ωB97M-V//ωB97X-D3(BJ) gives gaseous GeH3(SiH3) (name: (silyl)germane) a first vertical ionization energy of 10.47 eV.
PBE0-D3(BJ)//ωB97X-D3(BJ) gives gaseous AlF(NH2) (name: amidofluoroaluminium) (remark: not checked against measurements) a first vertical ionization energy of 8.67 eV, an adiabatic IP of 7.69 eV, an EA_v of 1.08 eV, an adiabatic electron affinity EA_ad of 1.35 eV and a vertical detachment energy (VDE) of the anion of 1.64 eV.
PBE0-D3(BJ)//ωB97X-D3(BJ) gives gaseous MnI(CO)5 (name: pentacarbonyliodomanganese) (remark: not checked against measurements; the double hybrid and the other functionals disagree) a first vertical ionization energy of 8.35 eV and an adiabatic IP of 8.31 eV.
PBE0-D3(BJ)//ωB97X-D3(BJ) gives gaseous ZrBr4 (name: zirconium tetrabromide) a first vertical ionization energy of 10.39 eV.
ωB97M-V//ωB97X-D3(BJ) predicts that gaseous SbMe2(iPr) (name: isopropyldimethylantimony) (remark: not checked against measurements) has a first vertical ionization energy of 8.15 eV and an adiabatic IP of 7.66 eV.
ωB97M-V//ωB97X-D3(BJ) gives gaseous AsOF (name: fluorooxoarsenic) (remark: not checked against measurements) a first vertical ionization energy of 11.62 eV, an adiabatic IP of 11.24 eV, an EA_v of 1.04 eV, an adiabatic electron affinity EA_ad of 1.29 eV and a vertical detachment energy (VDE) of the anion of 1.48 eV.
B2GP-PLYP-D3(BJ)//ωB97X-D3(BJ) predicts that gaseous InCl2(OH2) (name: aquadichloroindium) (remark: not checked against measurements) has a first vertical ionization energy of 8.61 eV, an adiabatic IP of 7.25 eV, an EA_v of 2.29 eV, an adiabatic electron affinity EA_ad of 3.23 eV and a vertical detachment energy (VDE) of the anion of 4.02 eV.
B2GP-PLYP-D3(BJ)//ωB97X-D3(BJ) gives gaseous BeF (name: beryllium monofluoride) (remark: not checked against measurements) a first vertical ionization energy of 9.15 eV, an adiabatic IP of 9.10 eV, an EA_v of 0.91 eV, an adiabatic electron affinity EA_ad of 0.94 eV and a vertical detachment energy (VDE) of the anion of 0.97 eV.
PBE0-D3(BJ)//ωB97X-D3(BJ) predicts that gaseous MoO2EtCl (name: chloro(ethyl)dioxomolybdenum) (remark: not checked against measurements) has a first vertical ionization energy of 10.51 eV, an adiabatic IP of 9.80 eV, an EA_v of 1.47 eV, an adiabatic electron affinity EA_ad of 2.10 eV and a vertical detachment energy (VDE) of the anion of 2.58 eV.
ωB97M-V//ωB97X-D3(BJ) gives gaseous BiO (name: bismuth monoxide) (remark: not checked against measurements) a first vertical ionization energy of 8.26 eV, an adiabatic IP of 8.24 eV, an EA_v of 1.17 eV, an adiabatic electron affinity EA_ad of 1.28 eV and a vertical detachment energy (VDE) of the anion of 1.32 eV.
B2GP-PLYP-D3(BJ)//ωB97X-D3(BJ) gives gaseous ClCO (name: chloroformyl radical) (remark: not checked against measurements) a first vertical ionization energy of 10.05 eV, an EA_v of 1.36 eV, an adiabatic electron affinity (anion is a weakly bound complex of fragments) of 3.34 eV and a VDE of the anionic complex of weakly interacting fragments of 3.64 eV.
ωB97M-V//ωB97X-D3(BJ) gives gaseous TaOI2 (name: diiodooxotantalum) (remark: not checked against measurements) a first vertical ionization energy of 8.64 eV and an adiabatic IP of 8.32 eV.
CCSD(T)//ωB97X-D3(BJ) gives gaseous AlMe2(SMe) (name: (methanethiolato)dimethylaluminium) (remark: not checked against measurements) a first vertical ionization energy of 9.11 eV, an adiabatic IP of 8.67 eV, an adiabatic electron affinity EA_ad of 0.19 eV and a vertical detachment energy (VDE) of the anion of 1.04 eV.
r²SCAN-D4//ωB97X-D3(BJ) predicts that gaseous Pd(OAc) (name: (acetato)palladium) (remark: not checked against measurements; lacks the spin-orbit correction) has a first vertical ionization energy of 8.74 eV and an EA_v of 0.89 eV.
CCSD(T)//ωB97X-D3(BJ) predicts that gaseous OsCp (name: (cyclopentadienyl)osmium) (remark: a structure keeps a stray imaginary mode) has a first vertical ionization energy of 6.16 eV.
CCSD(T)//ωB97X-D3(BJ) gives gaseous IrOF4 (name: tetrafluorooxoiridium) (remark: not checked against measurements; a large triples correction) a first vertical ionization energy of 11.66 eV.